First-principles data

| Crystal | Space group | Functional | Result |
|---|---|---|---|
| V<sub>2</sub>OCl<sub>4</sub> | P-1 | HSE06+D3 | formation energy from the elements -1.9 eV per atom |
| RhSCl | R-3m | DFT-HSE06 | theoretical electronic band gap 1.9 eV |
| U4Co3Ni | P-4m2 | DFT-r2SCAN | mean atomic volume 15 Å³/atom |
| Li15PdTe8 | P42/mcm | DFT-r2SCAN | theoretical electronic band gap 0.0 eV |